DFT results

A15 AlNb3 | vdW-DF-cx | spin moment of niobium: 0.00 Bohr magnetons